compound	space group	system	theory	remark	ionization energy [eV]
orthorhombic CdRb2O2 (010)	#60	thickness t = 9.5 Å	PBEsol	-	3.1
CdO	-	(101) film, about 10 Å thick, with Zn for the outermost Cd	LDA	-	6.1
NaPSe3	P-1	(100) surface, 11.8 Å film	SG4	-	5.4
Ga4Se3S	Pmc21	sheet, 1 layer	rVV10	doubtful	6.1
MgSn2Sb2	Cmc21	(010) surface, 8.6 Å film	r²SCAN	-	4.5
rhombohedral Zr3Y4O12 (10-11)	#148	thickness t = 9.6 Å	r²SCAN	-	5.6
PbO2	-	(110) film, about 9 Å thick	r²SCAN	-	7.1
monoclinic GaIn7Se8	#8	isolated sheet, 1-layer slab	rVV10	-	6.0
hexagonal AgF (10-10)	#194	thickness t = 5.3 Å	HSE06	doubtful: the cell's symmetry or starting geometry may have kept it from a lower structure	6.7
CuPdBiSe3	P212121	(001) surface, 20.0 Å film	r²SCAN+D3(BJ)-ATM	-	5.2
orthorhombic SnMgSr (010)	#62	thickness t = 4.9 Å	PBEsol	-	2.1
monoclinic LaAsP (001)	#14	thickness t = 10.1 Å	HLE17	-	4.4
orthorhombic CeYbSe3 (100)	#63	thickness t = 8.0 Å	BEEF-vdW	4f levels left out	5.4
orthorhombic Ca2CdAsBi (100)	#36	thickness t = 6.7 Å	PBEsol	-	4.0
orthorhombic Bi2Co2TaSc (100)	#31	thickness t = 8.6 Å	HISS+SOC	-	4.4
tetragonal Zn2SnCdTe4 (100)	#82	thickness t = 9.8 Å	PBEsol	-	5.0
rhombohedral Ga4InN2As3 (11-20)	#160	thickness t = 3.7 Å	N12	-	5.1
tetragonal WSrO4 (101)	-	thickness t = 9.8 Å	HISS	-	7.6
orthorhombic Ag2K2GeS4 (001)	#70	thickness t = 15.5 Å	HSE12s	-	5.6
orthorhombic Cd2OS (110)	#36	thickness t = 7.0 Å	r²SCAN+SOC	doubtful: the cells may differ in a second way, such as a distortion that only some of them made, so their differences needn't come from the stated change	6.1
SrCuBi	P63/mmc	(11-20) surface, 9.2 Å film	r²SCAN	-	3.7
tetragonal La2NBi (100)	#129	thickness t = 7.2 Å	BLYP	-	2.2
Sn4TiS5Se5	-	neutral Se vacancy defect (site 4 of 5) in a sheet, 30-atom supercell	r²SCAN	-	6.1
monoclinic NbAlO4 (001)	#13	thickness t = 4.9 Å	HSE03	-	7.7
Cd4ZnO5	R3m	(11-20) surface, 5.2 Å film	HSE06	-	6.3
rhombohedral CuNiF6 (11-20)	#148	thickness t = 4.9 Å	HSE06	-	11.2
monoclinic SnGe (100)	#4	12.6 Å film with H-terminated surfaces	PBEsol+D3(BJ)	-	4.8
monoclinic In2HgCu2S5 (010)	#8	thickness t = 7.9 Å	r²SCAN+rVV10	-	5.2
rhombohedral TlAcSe2 (11-20)	#166	thickness t = 9.0 Å	r²SCAN	-	4.4
Cs2PbSbH	P21/m	(010) surface, 9.3 Å film	HSE06	-	2.8
CaMnF6	Fm-3m	(001) surface, 4.0 Å film	PBEsol+U	-	7.8
rhombohedral SnLiBr3 (11-20)	#161	thickness t = 10.8 Å	rev-vdW-DF2	-	6.6